DFT results

At the PET-OMat-S (machine-learned potential) level, In3Al2N3As2 [R3m, no. 160] (pressure: 1.5 GPa) (remark: without LO-TO splitting) shows a highest zone-center phonon frequency of 631 cm⁻¹.
At the r2SCAN meta-GGA level, the barium hafnium phosphide BaHfP2 [R-3m, no. 166] (remark: without LO-TO splitting) shows a highest zone-center phonon frequency of 321 cm⁻¹.
At the r2SCAN+rVV10 level, the calcium nickel tin germanide CaNiSn2Ge [I4mm, no. 107] shows a volume of 21.4 Å³ per atom.
According to MACE-MPA-0 (machine-learned potential), the gold aluminum silicide AuAl6Si2 [P-62m, no. 189] (remark: without LO-TO splitting) has a highest zone-center phonon frequency of 342 cm⁻¹.
According to r2SCAN+D3(BJ)+SOC, the indium aluminum antimonide InAlSb2 [Pmn2_1, no. 31] has a calculated band gap of 0.69 eV.
At the r2SCAN+D3(BJ) level, Li2SnGeTe4 [Fmm2, no. 42] (remark: doubtful: the gap is so narrow that the bands may be crossed or inverted) shows a calculated smallest direct gap of 0.554 eV.
According to BLYP, the Ti-Pt-Cu compound TiPtCu4 [F-43m, no. 216] has a density of states within about 0.2 eV of the Fermi level of 0.385 states/eV per atom.
At the MACE-MPA-0 (machine-learned potential) level, In2ZnGeN4 [Pm, no. 6] shows a volume of 14.0 Å³ per atom.
At the HISS level, Ge2Sn4SiC [Amm2, no. 38] (remark: without LO-TO splitting) shows a highest zone-center phonon frequency of 538 cm⁻¹.
At the PET-OMAD-S (machine-learned potential) level, Al2SeS [R3m] shows an elastic constant C44 of 8.81 GPa, a Poisson's ratio (Hill average) of 0.191, a longitudinal speed of sound in a polycrystal of 3.529 km/s, a transverse speed of sound in a polycrystal of 2.181 km/s and an elastic Debye temperature of 266.0 K.
At the r2SCAN meta-GGA level, the hafnium scandium nitride Hf2ScN [P6_3/mmc, no. 194] shows a volume of 17.7 Å³ per atom.
At the DFT (PBEsol) level, Cs2Ba2AsSb [P4mm, no. 99] (pressure: 2 GPa) (remark: doubtful) shows a static dielectric constant of 14.4.
When ZnSnP2 (I-42d) at ambient pressure is measured, a = 5.651 Å. When ZnSnP2 (chalcopyrite, I-42d) at ambient pressure is measured, the density is 4.52 g/cm³ (298 K, X-ray). According to r2SCAN meta-GGA, chalcopyrite ZnSnP2 (pressure: 1 GPa) has a lattice constant a of 5.622 Å, a lattice constant c of 11.27 Å, a density of 4.585 g/cm³, a mean distance to the nearest neighbour of 2.403 Å, a shortest distance from P to its first shell of neighbours of 2.367 Å and a longest distance from P to its first shell of neighbours of 2.510 Å.
At the HSE06 hybrid DFT level, Mg4GeSiO8 [P3m1, no. 156] shows a calculated smallest direct gap of 5.910 eV.
Experiment gives Cd0.8Zn0.2Te (alloy, F-43m) an optical gap of 1.57 eV (300 K, transmission cut-on energy, optical transmission). According to HSE06 hybrid DFT, Cd4ZnTe5 [R3m] has a calculated smallest direct gap of 1.522 eV.
At the r2SCAN+D3(BJ) level, SrBi2O4 [C2/m] (+2% uniaxial strain along [001], other dimensions held) shows an energy relative to the unstrained cell of 0.780 meV/atom and a uniaxial stress, positive in tension of 0.656 GPa.